Calculated properties

When N on Se's site in CoPSe (Pbca) (in the growth that favours it most) is calculated with r²SCAN with HSE06 band edges (remark: further charges may be stable), the formation energy ΔEf with the Fermi level at the center of the bandgap is 3.14 eV.
We ran r²SCAN+rVV10 with HSE06 band edges on a chromium-for-antimony substitution in BiSb3Se6 (P21/m, #11) (2e site at (0.35, 0.25, 0.93), most favorable growth conditions for the defect) (remark: further charges may be stable) and found that its formation energy ΔEf with the Fermi level at the center of the bandgap is 0.20 eV.